Computed values

At the RPBE level, fluorine diffusion along the (001) Σ5 twist boundary in fcc Ir (remark: the same calculation in r2SCAN missed its lab check) shows a segregation energy, E_seg, with respect to the most stable bulk site in Ir (negative for attraction) of -1.46 eV.